DFT results

compound  space group  functional  isotropic shear modulus μ (Hill approximation) [GPa]  Young's modulus E in the Hill approximation [GPa]  c11 [GPa]  c12 [GPa]  c13 [GPa]
Ba2AuO2I  R-3m, No. 166  LDA  14.97  40.93  78.64  46.49  35.36